DFT results

With DFT (LDA), we obtain for cubic NaBa4Ta3O12 (Im-3m) (remark: doubtful) a hole mass (harmonic mean over directions) of 3.034 m_e.

With DFT (LDA), we obtain for hexagonal VPtAl (P63/mmc) (FM ordering) a density of states within about 0.4 eV of the Fermi level of 1.042 states/eV per atom.

With DFT-PBEsol, we obtain for monoclinic Cs3Au2I (C2/c) (remark: doubtful) a hole mass (harmonic mean over directions) of 1.210 m_e.

Calculations on trigonal HfSnSe2Te2 (P3m1) (under 6 GPa) with r2SCAN+D3(BJ) yield a density of states within about 0.4 eV of the Fermi level of 0.248 states/eV per atom.